Computed values

We ran DFT (r2SCAN) on the (001) facet of V₂NdK₃O₈ [P2₁/m] (top layer O (out of KVO₂), then KVO (out of KVO₂) and 2 O, from the bulk band edges) (remark: 4f levels left out) and found that its ionization energy is 7.2 eV.

We ran DFT (r2SCAN) on the (001) facet of TaBa₂N₃ [C2/c] (top layer N, then Ba, from the bulk band edges) and found that its ionization energy is 4.0 eV.

When the (011̄8) facet of GaCdSbS [R3m] (top layer half a plane of CdS, then GaSb, from the bulk band edges) is calculated with hybrid DFT (HSE06), the ionization energy is 5.0 eV.

When the (201̄) facet of SnCdCu₂SeS₃ [Cm] (top layer Cu₂SeS, then CdSnS₂, from the bulk band edges) is calculated with hybrid DFT (HSE06), the ionization energy is 6.1 eV.